Rb5O2 (C2/c, No. 15)
functional: r2SCAN+rVV10
bulk modulus: 6 GPa

AgRb2PS4 (P-1, No. 2)
functional: DFT-r2SCAN
magnetization M: 0.00 μ_B/atom

Al8Fe4Ca (I4/mmm, No. 139)
functional: DFT-r2SCAN
shear elastic modulus: 81 GPa
Young's modulus E: 192 GPa

Ti3MgBa2O9 (P4/mmm, No. 123)
functional: r2SCAN+rVV10, averaged at 300 K
direction-averaged hole mass: 2.19 m0